Calculated properties

We ran r2SCAN meta-GGA on BaLa₂Ti₃O₁₀ (space group #63) and found that its ε_∞ is 4.98, its ionic contribution to the dielectric constant is 71.6, its index of refraction (n) is 2.23, its birefringence is 0.108, its reflectance in the transparent region below the gap is 0.145 and its electronic polarizability is 29.0 Å³ per formula unit.

We ran r2SCAN and PBEsol+U on marcasite-type NiSe₂ (space group #58) and found that its ε_∞ is 18.6, its ionic contribution to the dielectric constant is 0.63, its index of refraction (n) is 4.31, its birefringence is 0.536, its reflectance in the transparent region below the gap is 0.388 and its electronic polarizability is 11.4 Å³ per formula unit.

We ran r2SCAN and HSE06 on MnGeOTe (space group #11) (remark: has imaginary modes) and found that its ε_∞ is 9.39, its index of refraction (n) is 3.06, its birefringence is 0.414, its reflectance in the transparent region below the gap is 0.258, its electronic polarizability is 13.5 Å³ per formula unit and its wavenumber of the highest-lying longitudinal polar phonon is 585 cm^-1.

We ran r2SCAN meta-GGA on LiSrPO₄ (space group #169) and found that its ε_∞ is 2.62, its ionic contribution to the dielectric constant is 5.07, its index of refraction (n) is 1.62, its birefringence is 0.008, its reflectance in the transparent region below the gap is 0.056 and its electronic polarizability is 7.41 Å³ per formula unit.

When ZrPN₃ (space group #15) is calculated with HSE06 hybrid DFT, the ε_∞ is 6.15, the index of refraction (n) is 2.48, the birefringence is 0.172, the reflectance in the transparent region below the gap is 0.181 and the electronic polarizability is 8.33 Å³ per formula unit.

We ran r2SCAN and r2SCAN+rVV10 on TiS2 (space group P63mc) and found that its ε_∞ is 15.4, its ionic contribution to the dielectric constant is 94.7, its index of refraction (n) is 3.92, its birefringence is 1.936, its reflectance in the transparent region below the gap is 0.352 and its electronic polarizability is 11.6 Å³ per formula unit. In the lab, TiS2 (P-3m1) shows an electronic permittivity of 13.7 (in the basal plane, infrared reflectivity) and a refractive index of 3.79 (at 589 nm, only one index listed).

When Sc₃AsO₇ (space group #20) is calculated with r2SCAN meta-GGA, the ε_∞ is 4.46, the ionic contribution to the dielectric constant is 16.8, the index of refraction (n) is 2.11, the birefringence is 0.010, the reflectance in the transparent region below the gap is 0.128 and the electronic polarizability is 15.0 Å³ per formula unit.

When Ba₅Bi₂OSe (space group #123) is calculated with r2SCAN and r2SCAN+rVV10 (remark: has imaginary modes), the ε_∞ is 7.91, the index of refraction (n) is 2.81, the birefringence is 0.120, the reflectance in the transparent region below the gap is 0.226, the electronic polarizability is 56.2 Å³ per formula unit and the wavenumber of the highest-lying longitudinal polar phonon is 261 cm^-1.

When PbSe₂ (space group #205) is calculated with r2SCAN and r2SCAN+rVV10, the ε_∞ is 11.2, the ionic contribution to the dielectric constant is 13.0, the index of refraction (n) is 3.35, the birefringence is 0.000, the reflectance in the transparent region below the gap is 0.292 and the electronic polarizability is 17.1 Å³ per formula unit.

We ran HSE06 hybrid DFT on syngenite K₂Ca(SO₄)₂·H₂O and found that its ε_∞ is 2.28, its index of refraction (n) is 1.51, its birefringence is 0.016, its reflectance in the transparent region below the gap is 0.041 and its electronic polarizability is 15.0 Å³ per formula unit. When it is measured, the size of the birefringence is 0.017 (syngenite).

We ran r2SCAN and HSE06 on Nd₂Cu₂O₅ (space group #55) and found that its ε_∞ is 5.24, its ionic contribution to the dielectric constant is 14.5, its index of refraction (n) is 2.29, its birefringence is 0.120, its reflectance in the transparent region below the gap is 0.153 and its electronic polarizability is 15.0 Å³ per formula unit.

We ran r2SCAN meta-GGA on Ca₂LaSbO₆ (space group #7) and found that its ε_∞ is 3.80, its ionic contribution to the dielectric constant is 14.4, its index of refraction (n) is 1.95, its birefringence is 0.028, its reflectance in the transparent region below the gap is 0.104 and its electronic polarizability is 15.7 Å³ per formula unit.

When Al₅C₃N (space group #194) is calculated with r2SCAN meta-GGA, the ε_∞ is 6.52, the ionic contribution to the dielectric constant is 10.9, the index of refraction (n) is 2.55, the birefringence is 0.136, the reflectance in the transparent region below the gap is 0.191 and the electronic polarizability is 15.4 Å³ per formula unit.

When Nd₂NiO₄ (space group #64) is calculated with HSE06 hybrid DFT, the ε_∞ is 4.55, the index of refraction (n) is 2.13, the birefringence is 0.101, the reflectance in the transparent region below the gap is 0.131 and the electronic polarizability is 11.9 Å³ per formula unit.

When Ba₂ScGaTe₅ (space group #36) is calculated with r2SCAN and r2SCAN+rVV10, the ε_∞ is 8.01, the ionic contribution to the dielectric constant is 7.12, the index of refraction (n) is 2.83, the birefringence is 0.233, the reflectance in the transparent region below the gap is 0.228 and the electronic polarizability is 51.5 Å³ per formula unit.

When AuGaTe (space group #14) is calculated with r2SCAN and r2SCAN+rVV10, the ε_∞ is 19.4, the ionic contribution to the dielectric constant is 5.47, the index of refraction (n) is 4.40, the birefringence is 1.788, the reflectance in the transparent region below the gap is 0.396 and the electronic polarizability is 15.4 Å³ per formula unit.